First-principles data

r²SCAN+rVV10 with HSE06 band edges gives a SrCaSi (001)/TaON (100) junction a valence offset (film less substrate) of 2.02 eV and a conduction offset (film less substrate) of -0.213 eV.
r²SCAN+rVV10 with HSE06 band edges gives a HgCdTe2 (001) [zincblende (100)]/Ge (100) junction a valence offset (film less substrate) of -0.717 eV and a conduction offset (film less substrate) of -0.956 eV.